Calculated properties

LaPtPdIn in R3m was studied in r²SCAN+SOC, where its formation energy per atom equals -0.92 eV/atom.